First-principles data

Crystal & Space group & Functional & Formation energy referenced to the I-42d phases of BaGeP$_{2}$ and BaGeAs$_{2}$ [meV atom⁻¹] \\
\hline
Ba$_{2}$Ge$_{2}$AsP$_{3}$ & C2, monoclinic & PBEsol+D3(BJ) & 1.315 \\